DFT results

optB86b-vdW run on cubic SrF₂ finished: elastic constant C33 = 123 GPa, elastic constant C44 = 31.4 GPa, elastic constant C66 = 31.4 GPa [experimental value: C44 = 31.28 GPa (fluorite, single crystal, 300 K, ultrasonic)]
AM05 run on NaInSe₂ (R-3m, No. 166) finished: formation energy = -0.79 eV/atom